| crystal | case | functional | remark | result |
|---|---|---|---|---|
| dissociation of adsorbed SiH₄ into adsorbed SiH₃ and H on the Ni-covered, Si-terminated NiSi₂(111) surface (15.6 Ni nm⁻²) | lateral cell area: 1.15 nm² | RPBE//rev-vdW-DF2 | not checked against measurements | reaction energy (each species adsorbed separately) -0.11 eV |
| the reaction AlHF2* → AlHF* + F* on Al/Ru-terminated RuAl(110) | - | r2SCAN+rVV10//rev-vdW-DF2 | this method puts whole depositions too far uphill; the slab's lower magnetic state isn't used | reaction energy (each species adsorbed separately) 0.53 eV |
| the reaction AlH3(N(CH3)3)* → AlH2(N(CH3)3)* + H* on Al/Cu-terminated η2-CuAl(001) (axes b < c < a) | - | r2SCAN+rVV10//rev-vdW-DF2 | this method puts whole depositions too far uphill | reaction energy (each species adsorbed separately) 0.43 eV |
| amorphous La2O3 | reaction La-O + HBr → La-Br + H-O of one molecule with one La-O bond, at one 2.41 Å bond picked as typical, with the attacked La bonded to 6 O, and the leaving O to 4 La at angles of 95°, 98° and 110° to the bond | PBE0-D3(BJ) on r2SCAN+rVV10 geometries | the same calculation in r2SCAN+rVV10 missed its lab check on reaction energies; a learned potential made the glass; other bonds change too; the search is unsure in glasses with a metal; the molecule falls apart with no barrier; the attacked bond doesn't fully break | reaction energy (from the free gas and the empty glass, negative if favourable) -1.36 eV |
| reaction [CH3][N]1[SiH]2[N]([CH3])[C]12[CH3]* → [CH3][N]1[Si]2[N]([CH3])[C]12[CH3]* + H* on Ni/Si-terminated NiSi(010) (axes b < a < c) | - | optB88-vdW//rev-vdW-DF2 | not checked against measurements; a pose with a barely broken bond is lower | reaction energy (each species adsorbed separately) -0.01 eV |
| La₂Si₂O₇ (amorphous) | reaction Si-O + NH3 → Si-NH2 + H-O of one molecule with one Si-O bond, at a 1.61 Å scissile bond chosen as representative, where the attacked silicon has 4 O ligands and the leaving oxygen binds 1 Si and 2 La at 95° and 139° to the bond | rev-vdW-DF2 on r2SCAN+rVV10 geometries | the same calculation in r2SCAN+rVV10 missed its lab check on reaction energies; a learned potential made the glass; other bonds change too; the search is unsure in glasses with a metal; the attacked bond doesn't fully break | reaction energy (from the free gas and the empty glass, negative if favourable) 0.86 eV |
| Si₂H₆(ads) → 2 SiH₃(ads) on Ti₅Si₃(0001) with Si/Ti termination | - | rev-vdW-DF2 | not checked against measurements; the program warned about an electronic state | reaction energy (each species adsorbed separately) -1.78 eV |
| NH₃* → NH₂* + H* on Rh(111) precovered with 11.9 O/nm² | lateral cell area: 1.01 nm² | r2SCAN+rVV10//rev-vdW-DF2 | not checked against measurements; the slab's lower magnetic state isn't used | reaction energy (each species adsorbed separately) 1.48 eV |
| F/Si(110) at a coverage of one F on every top-layer Si atom | etch step (*Si)(*SiF)2SiF + F2(g) → (*SiF)2SiF2 + *SiF (F2 breaking the Si-Si back bond), 1.25 nm² slab model | r2SCAN+rVV10 | not checked against measurements | reaction energy (from the separated reactants to the product) -7.43 eV |
| hydrogen-passivated (2×1) reconstruction of the germanium (001) surface, outside the reaction site | reaction SnH3* + H* → SnH2* + H2(g) (elimination from an adsorbed fragment; the group's H leaves with the other site's H) at neighbouring atoms of two dimers in one row (Ge-SnH3 and Ge-H), lateral cell area of 2.56 nm² | HSE06-D3(BJ)//r2SCAN+rVV10 with a ωB97M-V cluster correction | not checked against measurements | reaction energy (to the separated products) 0.65 eV; reaction energy (to the adsorbed products, before desorption) 0.57 eV; desorption energy of the gaseous product 0.08 eV |
| hydroxylated wurtzite ZnO(10-10), with 3.0 terminal OH, 3.0 bridging OH and 3.0 H2O per nm² | reaction O-H* + MoO2Cl2 → O-MoO2Cl* + HCl (first ligand exchange), lateral cell size 1.34 nm² | RPBE//r2SCAN+rVV10 | not checked against measurements | reaction energy (from the separated reactants to the separated products, at the best site found) -0.15 eV |
| reaction Ru(dmpd)2* + O* → Ru(dmpd)* + CH3C(CH2)CHC(CH3)CH2O* on Ru(10-11) | dmpd: 2,4-dimethylpentadienyl | r2SCAN+rVV10//rev-vdW-DF2 | this method puts whole depositions too far uphill | reaction energy (each species adsorbed separately) -2.99 eV |